First-principles data

r2SCAN+rVV10 predicts that CsSc5Al2Hf2N10 in P-3m1, No. 164 has a V/N of 12 A^3/atom.
r2SCAN gives the (11-28) surface of ScWCN in P63mc a specific surface energy of 2.8 J/m².